formula, case, functional, remark, result
amorphous In-Ga-Zn oxide (In:Ga:Zn = 2:1:2), "Ga atom (bonded to 4 O at 1.78 to 1.86 Å), defect-free, quenched sample 4", HSE06 on r²SCAN geometries, such values missed their lab check; a learned potential made the glass, ⁷¹Ga QCC (C_Q) -16.3 MHz
amorphous indium gallium zinc oxide with an atomic ratio of In:Ga:Zn = 3:2:1, "Ga atom (bonded to 4 O at 1.82 to 1.89 Å), undefected host, quenched structure no. 1", r²SCAN, such values missed their lab check; a learned potential made the glass, ⁷¹Ga QCC (C_Q) -11.6 MHz; quadrupole asymmetry parameter η 0.80
amorphous Ga2O3, "Ga atom (with a share of the trapped electrons; neighbours O at 1.88, 1.98 and 2.04 Å; nearest metal Ga at 2.63 Å; 1.52 Å from the defect) at an O vacancy (charge 0; the missing O was bonded to 3 Ga; nearest metals Ga at 1.5 Å, Ga at 1.6 Å, Ga at 2.5 Å, Ga at 3.3 Å and Ga at 3.3 Å)", HSE06 on r²SCAN geometries, such values missed their lab check; a learned potential made the glass, ⁷¹Ga QCC (C_Q) -30.0 MHz; quadrupole asymmetry parameter η 0.73
amorphous InGaZnO4 (cooled at 3 K/ps), "Ga atom (bonded to 4 O; 2.80 Å from the defect) at an O vacancy (charge 0; the missing O was bonded to 3 Ga; nearest metals Ga at 1.7 Å, Ga at 1.9 Å, Ga at 2.4 Å, Ga at 2.8 Å and Zn at 3.3 Å)", r²SCAN, such values missed their lab check; a learned potential made the glass, ⁷¹Ga QCC (C_Q) 14.9 MHz; quadrupole asymmetry parameter η 0.49
amorphous In-Ga-Zn oxide (In:Ga:Zn = 1:4:1), "Ga atom (bonded to 4 O; 3.90 Å from the defect) (the higher in coupling of 2 such) at an O vacancy holding one H (charge -1; as H on metal; the missing O was bonded to 3 Ga; nearest metals Ga at 1.5 Å, Ga at 1.6 Å, Ga at 2.1 Å, Ga at 2.7 Å and Ga at 3.4 Å)", r²SCAN, "such values missed their lab check; a learned potential made the glass; metals trap two of the electrons, and in HSE06 such forms are almost never as stable as charge +1", ⁷¹Ga QCC (C_Q) 22.8 MHz; quadrupole asymmetry parameter η 0.42
amorphous indium gallium zinc oxide with an atomic ratio of In:Ga:Zn = 3:1:1, "Ga atom (bonded to 6 O; 4.00 Å from the defect) at an O vacancy holding one H (charge +1; as H on metal; the missing O was bonded to 2 In and 1 Zn; nearest metals In at 1.8 Å, Zn at 1.9 Å, In at 2.1 Å, In at 3.3 Å and Zn at 3.4 Å)", LAK on r²SCAN geometries, such values missed their lab check; a learned potential made the glass; includes a lasting rearrangement of the glass, ⁷¹Ga QCC (C_Q) -26.3 MHz
amorphous indium gallium zinc oxide with an atomic ratio of In:Ga:Zn = 1:3:6, "Ga atom (bonded to 4 O; 3.81 Å from the defect) at an O vacancy holding one H (charge +1; as H on metal; the missing O was bonded to 1 Ga and 2 Zn; nearest metals Ga at 1.8 Å, Zn at 1.9 Å, Zn at 2.3 Å, Zn at 2.6 Å and Ga at 3.3 Å)", HSE06 on r²SCAN geometries, such values missed their lab check; a learned potential made the glass, ⁷¹Ga QCC (C_Q) -23.5 MHz
amorphous In-Ga-Zn oxide (In:Ga:Zn = 2:1:1), "Ga atom (bonded to 5 O; 3.13 Å from the defect) at interstitial H (charge -1; as a hydroxyl; nearest metals Ga at 2.4 Å, Ga at 2.7 Å, In at 2.7 Å, Ga at 2.8 Å and Ga at 3.1 Å)", LAK on r²SCAN geometries, "such values missed their lab check; a learned potential made the glass; the structure isn't a minimum in HSE06; it may ionize in a larger cell; metals trap two of the electrons, and in HSE06 such forms are almost never as stable as charge +1; the sign means little, as η is near 1", ⁷¹Ga QCC (C_Q) -12.9 MHz
amorphous indium gallium zinc oxide with an atomic ratio of In:Ga:Zn = 4:1:1, "Ga atom (bonded to 6 O at 1.91 to 2.13 Å), undefected host, quenched structure no. 4", HSE06 on r²SCAN geometries, such values missed their lab check; a learned potential made the glass, ⁷¹Ga QCC (C_Q) 11.5 MHz
amorphous indium gallium zinc oxide with an atomic ratio of In:Ga:Zn = 1:1:2, "Ga atom (bonded to 5 O at 1.89 to 2.02 Å), undefected host, quenched structure no. 4", r²SCAN with semicore states, such values missed their lab check; a learned potential made the glass, ⁷¹Ga QCC (C_Q) -25.2 MHz
amorphous oxide of Ga and Zn in the atomic ratio 2:1, "Ga atom (bonded to 4 O at 1.80 to 2.00 Å), undefected host, quenched structure no. 2", r²SCAN with semicore states, such values missed their lab check; a learned potential made the glass, ⁷¹Ga QCC (C_Q) 24.4 MHz
amorphous oxide of In and Ga in the atomic ratio 3:1, "Ga atom (bonded to 4 O; 3.90 Å from the defect) at an O vacancy holding one H (charge -1; as H on metal; the missing O was bonded to 3 In and 1 Ga; nearest metals Ga at 1.3 Å, In at 1.7 Å, In at 2.6 Å, In at 2.6 Å and In at 3.7 Å)", LAK on r²SCAN geometries, "such values missed their lab check; a learned potential made the glass; metals trap two of the electrons, and in HSE06 such forms are almost never as stable as charge +1", ⁷¹Ga QCC (C_Q) -14.5 MHz
amorphous In-Ga-Zn oxide (In:Ga:Zn = 1:2:1), "Ga atom (bonded to 4 O; 3.33 Å from the defect) at an O vacancy (charge 0; the missing O was bonded to 2 Ga and 1 Zn; nearest metals Zn at 1.6 Å, Ga at 1.6 Å, Ga at 1.6 Å, Ga at 3.1 Å and Ga at 3.3 Å)", r²SCAN, such values missed their lab check; a learned potential made the glass, ⁷¹Ga QCC (C_Q) -7.8 MHz; quadrupole asymmetry parameter η 0.24
amorphous indium gallium zinc oxide with an atomic ratio of In:Ga:Zn = 3:1:2, "Ga atom (bonded to 6 O at 1.97 to 2.04 Å), undefected host, quenched structure no. 3", HSE06 on r²SCAN geometries, such values missed their lab check; a learned potential made the glass, ⁷¹Ga QCC (C_Q) -6.8 MHz
amorphous indium gallium zinc oxide with an atomic ratio of In:Ga:Zn = 2:2:1, "Ga atom (bonded to 5 O at 1.89 to 2.00 Å), undefected host, quenched structure no. 2", r²SCAN with semicore states, such values missed their lab check; a learned potential made the glass, ⁷¹Ga QCC (C_Q) 9.0 MHz
amorphous indium gallium zinc oxide with an atomic ratio of In:Ga:Zn = 4:2:3, "Ga atom (bonded to 4 O; 3.78 Å from the defect) at an O vacancy (charge +2; the missing O was bonded to 2 In and 1 Ga; nearest metals In at 2.3 Å, In at 2.3 Å, Ga at 2.4 Å, Zn at 2.6 Å and Zn at 3.4 Å)", LAK on r²SCAN geometries, such values missed their lab check; a learned potential made the glass, ⁷¹Ga QCC (C_Q) 15.8 MHz